When hexagonal CrSi2(11-20) surface (spin-unpolarized) is calculated with DFT (r2SCAN), the γ_surf is 2.26 J/m².
We ran r2SCAN+rVV10 on VO2F·H2O (P1) and found that its G-modulus is 29 GPa and its modulus of elasticity is 70 GPa.
We ran DFT (r2SCAN) on Ca3Y2GeS4(010) surface (C2/m) and found that its γ_surf is 0.62 J/m².
We ran r2SCAN+rVV10 on CsScSeS (R3m) and found that its mean atomic volume is 27.1 Å³ per atom.
When Sm2HfN3 (C2/m) is calculated with DFT (r2SCAN), the mean atomic volume is 14.3 Å³ per atom.
When BiSiBO5 (P31) is calculated with DFT (r2SCAN), the mean atomic volume is 11.1 Å³ per atom.
We ran DFT (r2SCAN) on Hf3B2Te (P-3m1) and found that its mean atomic volume is 17.2 Å³ per atom.
When Zn4Ti3Ge3O16 (R32) is calculated with DFT (r2SCAN), the net magnetization is 0.00 μ_B/atom.
We ran a learned potential, on slabs that it relaxed and DFT didn't on Bi7InS12 (Pm) (face: (0 0 1)) and found that its ⟨γ⟩_Wulff (MLIP-relaxed slabs, not DFT-relaxed) is 0.41 J/m², its area fraction of the dominant facet family in the Wulff shape (MLIP-relaxed slabs, no DFT relaxation) is 37 %, its Wulff shape flatness (MLIP-relaxed slabs, no DFT relaxation) is 1.8, its elongation of the equilibrium crystal shape from slabs relaxed with a machine-learned potential rather than DFT is 1, its sphericity of the equilibrium crystal shape from slabs relaxed with a machine-learning potential rather than DFT is 0.88 and its Wulff area fraction of {001} from slabs relaxed with a machine-learned potential and not with DFT is 5 %.
When Zr3W2C4(10-13) surface (P-3m1) is calculated with DFT (r2SCAN), the γ_surf is 1.56 J/m².
We ran DFT (r2SCAN) on Hg4Sc3Hf6N8 (P-3m1) and found that its formation energy is -1.59 eV atom⁻¹.
When Li2Mg3W5N10 (R3m) is calculated with DFT (r2SCAN), the ρ_calc is 9.82 g/cc, the energy above the lowest-energy combination of other phases is 18 meV atom⁻¹, the cohesive energy of the solid is 5.75 eV atom⁻¹ and the DOS at the Fermi level is 0.16 per eV per atom.